First-principles data

We ran transition-state theory on optB88-vdW//r2SCAN+rVV10 (no better than guessing on published processes) on the initial uptake of MoCl5 after the inhibitor ethanol (100 Pa; a layer with a one-molecule gap in each cell wherever it stays) on bare (100) face of TiN vs. amorphous SiO2 with 4.1 OH per nm² (precursor at 10 Pa) (remark: r2SCAN+rVV10 missed its lab check on sticking probabilities; first steps on ideal surfaces, not a film's selectivity; one patch of a glass that a learned potential made; the slab has a lower form; this approach missed its lab check on selectivity; uptake on TiN(100) is rough) and found that its log₁₀ of the uptake-rate ratio of TiN(100) to SiO2 at 250 °C is 0.0.